Computed values

We ran r2SCAN on As substituting for the C atom at a dangling-bond site (three Si back bonds) near the interface between SiO$_2$ and the polar faces of 4H-SiC (in the 4H-SiC, 1.0 Å away from interface 2 with SiO$_2$, C face (000$\bar{1}$)) (remark: one site in one model; the same calculation in HSE06 missed its lab check) and found that its transition level above valence band of 4H-SiC (+1/0) is 0.00 eV.